| Formula | Symmetry | System | Method | Remark | Result |
|---|---|---|---|---|---|
| Ti2NBr | Pmm2 | - | MACE-MPA-0 (machine-learned potential) | - | lowest optical phonon at the zone centre (negative if imaginary) 66.39 cm⁻¹ |
| Pb3SiSe | P3m1 | - | DFT (PBE) | - | elastic constant C33 24.77 GPa; elastic constant C44 3.28 GPa |
| Li2CuBi | Fm-3m | - | DFT (PBE) | - | volume 17.4 Å³ per atom |
| SnC3 | P-4m2 | -0.8% uniaxial strain along [001] | PET-OMAD-S+D3(BJ) (machine-learned potential) | - | volume 9.9 Å³ per atom |
| SbVC2 | - | sheet, -1.2% biaxial strain in its plane | DFT (PBE) | doubtful | ionization energy 5.93 eV |
| In3Al2GaSe4Te2 | - | 2D slab, +3% uniaxial strain along a shortest lattice vector | PBE0@PBE | - | calculated smallest direct gap 3.018 eV |
| Au2InAl3 | Fmm2 | - | MACE-MPA-0 (machine-learned potential) | - | volume 19.0 Å³ per atom |
| GeSi7 | P3m1 | - | r2SCAN meta-GGA | - | lattice constant a 3.855 Å; lattice constant c 12.67 Å; density 2.741 g/cm³; mean distance to the nearest neighbour 2.361 Å |